First-principles data

Q: What does DFT-HSE06 give for a (11-20)-oriented surface of Ba$_{2}$AuP [R3m, #160] (slab thickness = 4.6 Å)?
A: The average nearest-neighbor distance is 3.031 Å, the film thickness (nucleus to nucleus) is 2.055 Å and the minimum interatomic distance is 2.963 Å.

Q: What does DFT-r2SCAN give for a (11-20)-oriented surface of Nb$_{4}$AuSiC$_{2}$ [P-6m2, #187] (slab thickness = 4.8 Å)?
A: The average nearest-neighbor distance is 2.243 Å, the film thickness (nucleus to nucleus) is 3.441 Å and the minimum interatomic distance is 2.033 Å.

Q: What does DFT-r2SCAN give for the (100) surface of LaFeCoB2 [I-4m2] (7.3 Å film)?
A: The average nearest-neighbor distance is 2.108 Å, the film thickness (nucleus to nucleus) is 5.616 Å and the minimum interatomic distance is 1.895 Å.

Task: estimate the DFT-r2SCAN result for a (001)-oriented surface of Rb$_{2}$ZrCl$_{2}$I$_{4}$ [C2/m, #12] (slab thickness = 6.4 Å).
Answer: average nearest-neighbor distance 2.842 Å, film thickness (nucleus to nucleus) 3.543 Å and minimum interatomic distance 2.447 Å